Simulation summary

hybrid DFT (HSE06) run on Sr2Ag2ZrSe4S (Cm) finished: density = 5.529 g/cm³, mean distance to the nearest neighbour = 2.734 Å, lattice constant a = 13.44 Å, lattice constant b = 4.005 Å, lattice constant c = 10.67 Å, β of the conventional cell = 119.8 °
DFT (r2SCAN) run on ordered CsSrAs0.5Sb0.5 (P4mm), neutral V_Cs center (9-fold site), 24-atom supercell finished: net spin moment of the cell = 0.927 μB, largest spin moment on one atom = 0.092 μB
DFT (r2SCAN) run on InGa2P3 (Pmn2_1), neutral Ga_P center (next to 1 Ga and 3 In), 24-atom host supercell, chemical potentials taken from the elemental phases finished: defect formation energy = 2.42 eV
DFT (r2SCAN) run on Mn2Au9Ag (P4/mmm), neutral Mn_Au center (site 1 of 4), 24-atom supercell (remark: not the ground state) finished: mean outward shift of the defect site's first shell of neighbours = -0.021 Å, largest shift of a host atom = 0.036 Å
hybrid DFT (HSE06) run on Tl2CrFCl3 (Immm) finished: largest spin moment on one atom = 3.300 μB
hybrid DFT (HSE06) run on Ca3InNSb2 (Immm), neutral V_In center, 35-atom host supercell, chemical potentials taken from the elemental phases (remark: doubtful: it includes the strain energy of another functional's geometry) finished: defect formation energy = 2.52 eV
r2SCAN+SOC run on In9Sn2Bi (P4/mmm), neutral Sn_In center (site 3 of 4), 24-atom host supercell, chemical potentials taken from the elemental phases (remark: doubtful: it includes the strain energy of another functional's geometry) finished: defect formation energy = 0.21 eV
DFT (r2SCAN) run on Mo4WAl (C2/m) finished: computed band gap = 0.00 eV
DFT (PBEsol) run on Nb2RhAl3 (P63/mmc), neutral Rh vacancy, 36-atom cell finished: density of states within about 0.4 eV of the Fermi level = 0.612 states/eV per atom
PET-MAD-S 1.6 (machine-learned potential) run on Sr3YPd4 (Cm) finished: energy of formation = -0.67 eV per atom
DFT (r2SCAN) run on Ti3VSi8 (C2) finished: density of states within about 0.4 eV of the Fermi level = 0.344 states/eV per atom
HISS run on Rb3NbSeSTe2 (Cm) finished: hole mass (harmonic mean over directions) = 0.960 m_e, shear modulus (Hill average) = 5.25 GPa, Young's modulus (Hill average) = 13.85 GPa, highest zone-centre vibration of the computed cell = 465.8 cm⁻¹, energy of mixing from Rb3NbSe2Te2 and Rb3NbS2Te2 in the Fmm2 structure = -1.005 meV/atom, Poisson's ratio (Hill average) = 0.319
DFT (PBEsol) run on Pt4AgCu5, (101)-oriented slab, film thickness ca. 8 Å, Miller indices {501} in the underlying tetragonal lattice, Ni substitution at the outermost Cu positions finished: work function = 5.00 eV
AM05 run on AgAlO2 (Pna21), Au substituting for Ag, 1 in 8 finished: computed widest gap near the Fermi level = 1.072 eV, computed gap between filled and empty levels = 1.072 eV [experiment: undoped AgAlO2 (orthorhombic β, Pna21): band gap 2.95 eV]
MACE-MPA-0 (machine-learned potential) run on ZrNi2Sn (P63/mmc), (10-10) surface, 11.0 Å film finished: surface energy = 1.98 J/m²
HLE17 run on Ag3Sn (Imm2), (100) surface, 9.4 Å thin film (remark: doubtful) finished: density of states within about 0.2 eV of the Fermi level = 0.448 states/eV per atom
DFT (PBEsol) run on ordered Sn0.25Ge0.125Si0.625 (P3m1), Sb_Ge center (site 2 of 2), on 1 of 6 sublattice sites (remark: doubtful) finished: net spin moment of the cell = 0.385 μB, largest spin moment on one atom = 0.014 μB
PET-MAD-S 1.6 (machine-learned potential) run on Mg3Sc4Al (P4/mmm) finished: volume = 22.2 Å³ per atom
DFT (r2SCAN) run on Mg3Y3PtSi2 (P-62m), (10-10) surface, 6.2 Å thin film finished: work function = 2.99 eV
hybrid DFT (HSE06) run on ordered Cs0.5Rb0.5PbBi (Imm2), (010) surface, 10.5 Å thin film finished: electron affinity = 2.82 eV
DFT (r2SCAN) run on La6BiSe5 (C2/m), Te_Se center (site 1 of 3), on 1 of 15 sublattice sites finished: substitution energy = 1.00 eV
MS2 run on ordered Ba0.5Sr0.5PdP (P-3m1), S_P center, on 1 of 8 sublattice sites (remark: doubtful: it includes the strain energy of another functional's geometry) finished: substitution energy = -1.00 eV
hybrid DFT (HSE06) run on Au9Sn (C2/m), (010) surface, 8.3 Å film (remark: doubtful: it includes the strain energy of another functional's geometry) finished: surface energy = 0.87 J/m²
DFT (PBEsol) run on BaNiO2 (P3_121) finished: shear modulus (Hill average) = 31.98 GPa, Young's modulus (Hill average) = 86.56 GPa, elastic constant C11 = 133.8 GPa, elastic constant C12 = 80.93 GPa, elastic constant C13 = 78.72 GPa, elastic constant C33 = 139.9 GPa
DFT-LDA run on Fe2PtPdNi2 (P4/mmm), (101) surface, 5.1 Å thin film finished: work function = 4.81 eV
PET-OMat-S (machine-learned potential) run on MnPt4PdAs (P4/mmm), neutral Pt_Pd center, 28-atom host supercell, chemical potentials taken from the elemental phases finished: defect formation energy = -0.02 eV
MACE-MPA-0 (machine-learned potential) run on In4AsP3S4 (Cm) finished: bulk modulus = 48 GPa
rev-vdW-DF2 run on GaBr2, (001) film, about 10 Å thick, with I for the outermost Br finished: ionization potential = 6.43 eV
r2SCAN+D3(BJ) run on Y4SeS2 (R-3m) finished: energy of formation = -1.98 eV per atom
HISS run on L12 CrPt3, (311) surface, 3.5 Å thin film (remark: doubtful: it includes the strain energy of another functional's geometry) finished: surface energy = 1.90 J/m²
PET-OMat-S (machine-learned potential) run on Pb2CdSeTe2 (Imm2) finished: energy of formation = -0.41 eV per atom
DFT-LDA run on ScAlO3 perovskite, Ge_Al center, 25% Ge doping (remark: doubtful) finished: net spin moment of the cell = 0.225 μB, largest spin moment on one atom = 0.059 μB